DFT (PBEsol) predicts that Ca3In2Mg3 (space group P-62m) has a heat of formation of -0.2 eV atom⁻¹.
SevenNet-0 (machine-learned potential) gives F3N2OSr6 (space group C2/m) a heat of formation of -2.2 eV atom⁻¹.
r2SCAN+D4+SOC gives In2SbSe (space group P4/mmm) (remark: doubtful: it includes the strain energy of another functional's geometry) a heat of formation of -0.4 eV atom⁻¹.
r2SCAN meta-GGA gives Ba2CN2I2 (space group C2/m) a heat of formation of -1.5 eV atom⁻¹.
MACE-MPA-0 (machine-learned potential) gives Ge6Nb2Ti (space group C222) a heat of formation of -0.4 eV atom⁻¹.
N12 gives AuPdSbSn (space group P3m1) a heat of formation of -0.3 eV atom⁻¹.
r2SCAN meta-GGA gives Ba3Cu2O6Sr (space group C2) a heat of formation of -2.2 eV atom⁻¹.
HSE06 hybrid DFT gives AgAuCu2Ga4O8 (space group C2/m) a heat of formation of -1.3 eV atom⁻¹.